{"compound": "Mg2RhGe2", "space_group": "C2/m, #12", "method": "r2SCAN", "remark": "metallic, and in good metals electrons carry most of the heat", "ratio of bulk modulus to shear modulus": 2.80, "speed of longitudinal sound waves [km s⁻¹]": 4.87, "S-wave velocity V_S [km s⁻¹]": 2.40, "average elastic wave velocity v_m [km s⁻¹]": 2.69, "θ_Debye [K]": 307, "glass limit of κ_lat [W/mK]": 0.79}
{"compound": "CuRhO2", "space_group": "P6_3/mmc, #194", "method": "r2SCAN", "ratio of bulk modulus to shear modulus": 3.79, "speed of longitudinal sound waves [km s⁻¹]": 5.94, "S-wave velocity V_S [km s⁻¹]": 2.63, "average elastic wave velocity v_m [km s⁻¹]": 2.96, "θ_Debye [K]": 389, "glass limit of κ_lat [W/mK]": 1.2}
{"compound": "SmCoSi2", "space_group": "Cmcm, #63", "method": "r2SCAN", "remark": "metallic, and in good metals electrons carry most of the heat", "ratio of bulk modulus to shear modulus": 1.92, "speed of longitudinal sound waves [km s⁻¹]": 5.77, "S-wave velocity V_S [km s⁻¹]": 3.20, "average elastic wave velocity v_m [km s⁻¹]": 3.56, "θ_Debye [K]": 415, "glass limit of κ_lat [W/mK]": 1.0}
{"compound": "Mg5AuGa2", "space_group": "Pbam, #55", "method": "r2SCAN", "remark": "metallic, and in good metals electrons carry most of the heat", "ratio of bulk modulus to shear modulus": 2.34, "speed of longitudinal sound waves [km s⁻¹]": 4.16, "S-wave velocity V_S [km s⁻¹]": 2.17, "average elastic wave velocity v_m [km s⁻¹]": 2.43, "θ_Debye [K]": 270, "glass limit of κ_lat [W/mK]": 0.66}